Calculated properties

reaction CHC* → CH* + C* on Ru(0001) precovered with 3.9 CO per nm², simulation cell of 1.02 nm² in the surface plane by r2SCAN+rVV10//rev-vdW-DF2 (remark: not checked against measurements) -> reaction energy for separately adsorbed reactants and products -0.25 eV